Computed values

Q: What does r2SCAN+U+rVV10 give for Rb2CuCl3F [Amm2]?
A: The energy of formation is -1.83 eV/atom.